Calculated properties

Compound, Space group, Case, Theory, Electron affinity [eV]
Al2Zr3O, #213, "(001) face, 5.5 Å thick film", r2SCAN+rVV10, 3.41
MgI2, P3m1, "sheet, 2 layers", optB86b-vdW, 2.93